First-principles data

PBEsol predicts that HfPtCu2 (P4/mmm) has a formation energy from the elements of -0.32 eV/atom.
r2SCAN gives ScIr3Al2 (P4/mmm) a formation energy from the elements of -1.05 eV/atom.
PET-MAD-S 1.6 (machine-learned potential) gives AgAuCuSbTe4 (P222) a formation energy from the elements of 0.04 eV/atom.
MACE-MPA-0+D3(BJ) (machine-learned potential) predicts that AgH4WNS4 (I-4) has a formation energy from the elements of -0.50 eV/atom.
r2SCAN predicts that MgNi2AuN (P4/mmm) has a formation energy from the elements of -0.25 eV/atom.
r2SCAN predicts that SrCaPtCu (F-43m) has a formation energy from the elements of -0.43 eV/atom.
PBEsol gives SrCa3Se8 (P2) a formation energy from the elements of -1.30 eV/atom.
r2SCAN predicts that K2OsO2Cl4 (I4/mmm) has a formation energy from the elements of -1.48 eV/atom.
HSE06 gives InGa5B2As8 (R3m) a formation energy from the elements of -0.17 eV/atom.
MACE-MPA-0 (machine-learned potential) predicts that PtCu2Al3 (Cmmm) has a formation energy from the elements of -0.46 eV/atom.
PET-MAD-S 1.6 (machine-learned potential) predicts that TaW2Mo3 (P4/mmm) has a formation energy from the elements of -0.08 eV/atom.
HSE06 predicts that NaBaZr2O6 (P4/mmm) has a formation energy from the elements of -2.84 eV/atom.
r2SCAN+D3(BJ) gives BSF (P21/m) a formation energy from the elements of -1.57 eV/atom.
N12 predicts that Ga3Al3P2Sb4 (P3m1) has a formation energy from the elements of -0.09 eV/atom.
RPA@r2SCAN predicts that TeAsI (P3m1) has a formation energy from the elements of -0.18 eV/atom.
PBEsol predicts that NiPt2Zn (P4/mmm) has a formation energy from the elements of -0.31 eV/atom.
SevenNet-0 (machine-learned potential) gives Cs2K2ZnBiP (R3m) a formation energy from the elements of -0.37 eV/atom.
r2SCAN+D3(BJ)-ATM predicts that CsRbAuP (P21/m) has a formation energy from the elements of -0.58 eV/atom.
r2SCAN+D3(BJ)-ATM gives Li6NO5I (F-43m) a formation energy from the elements of -1.53 eV/atom.
PBEsol gives Sr3SSe2 (Immm) a formation energy from the elements of -2.12 eV/atom.
PET-OMat-S (machine-learned potential) predicts that Ti6Al2N (P-3m1) has a formation energy from the elements of -0.68 eV/atom.
PET-OMAD-S (machine-learned potential) predicts that Ta2CuAl (I4/mmm) has a formation energy from the elements of -0.10 eV/atom.
r2SCAN gives LaAuAl5 (P4/mmm) a formation energy from the elements of -0.34 eV/atom.
RPA@r2SCAN gives TiVAl2 (P4/mmm) a formation energy from the elements of -0.32 eV/atom.